| Compound | Case | Functional | Remark | Result |
|---|---|---|---|---|
| elementary step CH$_{3}$CH$_{2}$OH* → CH$_{2}$CH$_{2}$OH* + H* on CH$_{2}$CHCH$_{2}$-covered Ir(111) with 2.9 preadsorbed CH$_{2}$CHCH$_{2}$ per nm² | 1.03 nm² of surface per periodic cell | harmonic transition-state theory on optB88-vdW//rev-vdW-DF2 | the same calculation in rev-vdW-DF2 missed its lab check on clean surfaces' barriers | log10 of the forward rate constant in s⁻¹ (200 °C) 1.1; log10 of the forward rate constant in s⁻¹ (300 °C) 2.8; log10 of the forward rate constant in s⁻¹ (400 °C) 4.0; log10 of the backward rate constant in s⁻¹ (300 °C, per site at unit coverages) 5.0 |
| the reaction MoHCp(CO)3* → MoCp(CO)3* + H* on Mo(110) precovered with 1.7 (Cp) per nm² | 1.75 nm² cell | harmonic transition-state theory on RPBE//rev-vdW-DF2 | an adsorbed state may be short-lived; it may split as it lands; may be too fast, as any rise to the separated fragments isn't counted | log10 of the forward rate constant in s⁻¹ (200 °C) 13.0; log10 of the forward rate constant in s⁻¹ (300 °C) 13.0; log10 of the forward rate constant in s⁻¹ (400 °C) 13.0 |
| the reaction Rh(C2H4)2(Cp)* → Rh(cyclo[CCHCHCHCH])(C2H4)2* + H* on Rh(211) precovered with 7.9 O per nm² | 1.78 nm² cell | harmonic transition-state theory on optB88-vdW//rev-vdW-DF2 | the same calculation in rev-vdW-DF2 missed its lab check on clean surfaces' barriers; the layer rearranges into a higher form than its reference, and a lower one may exist; an adsorbate's ring lies on the surface, and has nearly left its metal; an adsorbed state may be short-lived; the barrier may be too high, as the path starts above the reactants' lowest state; may be too fast, as any rise to the separated fragments isn't counted | log10 of the forward rate constant in s⁻¹ (200 °C) 2.6; log10 of the forward rate constant in s⁻¹ (300 °C) 4.5; log10 of the forward rate constant in s⁻¹ (400 °C) 5.8 |
| Al(N(CH$_{3}$)$_{2}$)2(EtCp)* → Al(N(CH$_{3}$)$_{2}$)2* + EtCp* on the Al-terminated (100) surface of RuAl | - | harmonic transition-state theory on RPBE//rev-vdW-DF2 | an adsorbate's ring lies on the surface, and has nearly left its metal | log10 of the forward rate constant in s⁻¹ (200 °C) 10.3; log10 of the forward rate constant in s⁻¹ (300 °C) 11.0; log10 of the forward rate constant in s⁻¹ (400 °C) 11.5 |
| reaction Ru(dmpd)2* + O* → Ru(CH3C(CH)CHC(CH2)CH3)(dmpd)* + OH* on Ru(0001) precovered with 5.0 O per nm² | 1.59 nm² cell, dmpd: 2,4-dimethylpentadienyl | harmonic transition-state theory on optB88-vdW//rev-vdW-DF2 | the same calculation in rev-vdW-DF2 missed its lab check on clean surfaces' barriers; may be too fast, as any rise to the separated fragments isn't counted | log10 of the forward rate constant in s⁻¹ (200 °C, per site at unit coverages) 1.1; log10 of the forward rate constant in s⁻¹ (300 °C, per site at unit coverages) 3.2; log10 of the forward rate constant in s⁻¹ (400 °C, per site at unit coverages) 4.7 |
| the reaction CH3CH2CH2* → CH3CHCH2* + H* on Al-terminated NiAl(100) | - | harmonic transition-state theory on rev-vdW-DF2 | this method missed its lab check on barriers; the barrier may be too low, as DFT didn't follow the whole path | log10 of the forward rate constant in s⁻¹ (200 °C) 4.6; log10 of the forward rate constant in s⁻¹ (300 °C) 6.0; log10 of the forward rate constant in s⁻¹ (400 °C) 7.1; log10 of the backward rate constant in s⁻¹ (300 °C, per site at unit coverages) 2.1 |
| the reaction Cu(P(CH3)3)(Cp)* → Cu(cyclo[CCHCHCHCH])(P(CH3)3)* + H* on Al-terminated θ-CuAl2(001) precovered with 6.6 CH3 per nm² | 1.83 nm² cell | harmonic transition-state theory on RPBE//rev-vdW-DF2 | the surface itself rearranges; the layer rearranges into a higher form than its reference, and a lower one may exist; may be too fast, as any rise to the separated fragments isn't counted; the reactant is unbound in this method, so this means little | log10 of the forward rate constant in s⁻¹ (200 °C) -15.2; log10 of the forward rate constant in s⁻¹ (300 °C) -10.5; log10 of the forward rate constant in s⁻¹ (400 °C) -7.2 |